Calculated properties

When the (110) facet of tetragonal Ti4TaAl5 (P4/mmm) (slab thickness = 5.9 Å) is calculated with HISS, the mean density of states in a window of roughly ±0.2 eV centred on EF is 0.508 states/eV per atom. We ran DFT (PBEsol) on the (110) facet of tetragonal Pt3AuZn4 (P4/mmm) (slab thickness = 6.0 Å) (remark: doubtful) and found that its mean density of states in a window of roughly ±0.2 eV centred on EF is 0.380 states/eV per atom. We ran HISS on the (11-20) facet of rhombohedral Zr2Ni3Sn2 (R3m) (slab thickness = 10.9 Å) and found that its mean density of states in a window of roughly ±0.2 eV centred on EF is 0.253 states/eV per atom. When the (11-20) surface of HfZrO (P3m1) (6.5 Å film) is calculated with DFT (PBEsol), the mean density of states in a window of roughly ±0.2 eV centred on EF is 0.785 states/eV per atom. When the (110) surface of Ti3Rh2Pd (P4/mmm) (4.1 Å film) is calculated with r2SCAN meta-GGA, the mean density of states in a window of roughly ±0.2 eV centred on EF is 1.108 states/eV per atom. We ran HISS on hexagonal Zr2VC (P63/mmc) and found that its mean density of states in a window of roughly ±0.2 eV centred on EF is 0.427 states/eV per atom, its electron spin polarization in an energy window around EF is 12.22 % and its maximum atom-resolved spin moment is 2.315 μB. We ran PBEsol+D3(BJ) on the (010) facet of monoclinic SrZn2Sn2 (P21/m) (slab thickness = 9.0 Å) and found that its mean density of states in a window of roughly ±0.2 eV centred on EF is 0.327 states/eV per atom. When a film, in (001) orientation, of ZrAgAl (thickness: approx. 11 Å, indexing: ordered cell, substitution: Hg for outermost Ag) is calculated with GAM, the mean density of states in a window of roughly ±0.2 eV centred on EF is 0.546 states/eV per atom.